Calculated properties

Q: What does r2SCAN+rVV10 give for a-B<sub>58</sub>N<sub>19</sub>Si<sub>23</sub> (density 2.611 g/cm³) (remark: a learned potential made the glass)?
A: The Cahill-Pohl minimum thermal conductivity at room temperature is 1.7 W m-1 K-1, the Cahill-Pohl lower limit to the thermal conductivity at high T is 2.8 W m-1 K-1, the longitudinal elastic wave speed is 10.6 km/s and the transverse speed of sound is 6.30 km/s.

Task: estimate the r2SCAN+rVV10 result for a-Se<sub>56</sub>Sb<sub>31</sub>S<sub>13</sub> (remark: a learned potential made the glass; its conductivities tend to be high).
Answer: Cahill-Pohl minimum thermal conductivity at room temperature 0.27 W m-1 K-1, Cahill-Pohl lower limit to the thermal conductivity at high T 0.28 W m-1 K-1, longitudinal elastic wave speed 2.29 km/s and transverse speed of sound 1.22 km/s

Q: What does r2SCAN+rVV10 give for a-ZnO–MgO–GeO<sub>2</sub> (74 mol% ZnO, 15 mol% MgO, 11 mol% GeO<sub>2</sub>) (remark: a learned potential made the glass)?
A: The Cahill-Pohl minimum thermal conductivity at room temperature is 0.98 W m-1 K-1, the Cahill-Pohl lower limit to the thermal conductivity at high T is 1.1 W m-1 K-1, the longitudinal elastic wave speed is 5.36 km/s and the transverse speed of sound is 2.64 km/s.

Task: estimate the r2SCAN+rVV10 result for a-Se<sub>55</sub>Ge<sub>25</sub>Sb<sub>20</sub> (remark: a learned potential made the glass; its conductivities tend to be high).
Answer: Cahill-Pohl minimum thermal conductivity at room temperature 0.29 W m-1 K-1, Cahill-Pohl lower limit to the thermal conductivity at high T 0.29 W m-1 K-1, longitudinal elastic wave speed 2.40 km/s and transverse speed of sound 1.31 km/s

Task: estimate the r2SCAN+rVV10 result for amorphous Hf77Al15Zr8 oxynitride with 22% N (remark: a learned potential made the glass).
Answer: Cahill-Pohl minimum thermal conductivity at room temperature 0.98 W m-1 K-1, Cahill-Pohl lower limit to the thermal conductivity at high T 1.1 W m-1 K-1, longitudinal elastic wave speed 5.20 km/s and transverse speed of sound 2.70 km/s

Q: What does r2SCAN+rVV10 give for amorphous Si44Ta32Zr24 oxide (remark: a learned potential made the glass)?
A: The Cahill-Pohl minimum thermal conductivity at room temperature is 0.85 W m-1 K-1, the Cahill-Pohl lower limit to the thermal conductivity at high T is 0.92 W m-1 K-1, the longitudinal elastic wave speed is 4.52 km/s and the transverse speed of sound is 2.60 km/s.

Task: estimate the r2SCAN+rVV10 result for a-HfO<sub>2</sub>-Ta<sub>2</sub>O<sub>5</sub> (molar ratio 87.6:12.4) (remark: a learned potential made the glass).
Answer: Cahill-Pohl minimum thermal conductivity at room temperature 0.87 W m-1 K-1, Cahill-Pohl lower limit to the thermal conductivity at high T 0.96 W m-1 K-1, longitudinal elastic wave speed 4.63 km/s and transverse speed of sound 2.35 km/s

Task: estimate the r2SCAN+rVV10 result for a-C<sub>69</sub>N<sub>13</sub>Si<sub>11</sub>O<sub>7</sub> (density 3.003 g/cm³) (remark: a learned potential made the glass; the glass is under strong stress; the alloy has partly unmixed).
Answer: Cahill-Pohl minimum thermal conductivity at room temperature 1.9 W m-1 K-1, Cahill-Pohl lower limit to the thermal conductivity at high T 3.7 W m-1 K-1, longitudinal elastic wave speed 12.4 km/s and transverse speed of sound 7.14 km/s

Task: estimate the r2SCAN+rVV10 result for a-TiO<sub>2</sub>-HfO<sub>2</sub> (molar ratio 63:37) (remark: a learned potential made the glass).
Answer: Cahill-Pohl minimum thermal conductivity at room temperature 1.0 W m-1 K-1, Cahill-Pohl lower limit to the thermal conductivity at high T 1.2 W m-1 K-1, longitudinal elastic wave speed 5.34 km/s and transverse speed of sound 2.81 km/s

Task: estimate the r2SCAN+rVV10 result for a-Te<sub>62</sub>Ge<sub>38</sub> (remark: a learned potential made the glass; its conductivities tend to be high).
Answer: Cahill-Pohl minimum thermal conductivity at room temperature 0.26 W m-1 K-1, Cahill-Pohl lower limit to the thermal conductivity at high T 0.26 W m-1 K-1, longitudinal elastic wave speed 2.30 km/s and transverse speed of sound 1.26 km/s

Q: What does r2SCAN+rVV10 give for a-Bi<sub>40</sub>O<sub>60</sub> (remark: a learned potential made the glass)?
A: The Cahill-Pohl minimum thermal conductivity at room temperature is 0.40 W m-1 K-1, the Cahill-Pohl lower limit to the thermal conductivity at high T is 0.41 W m-1 K-1, the longitudinal elastic wave speed is 2.47 km/s and the transverse speed of sound is 1.35 km/s.

Q: What does r2SCAN+rVV10 give for amorphous Al91Si9 oxide (remark: a learned potential made the glass)?
A: The Cahill-Pohl minimum thermal conductivity at room temperature is 1.4 W m-1 K-1, the Cahill-Pohl lower limit to the thermal conductivity at high T is 1.9 W m-1 K-1, the longitudinal elastic wave speed is 8.04 km/s and the transverse speed of sound is 4.45 km/s.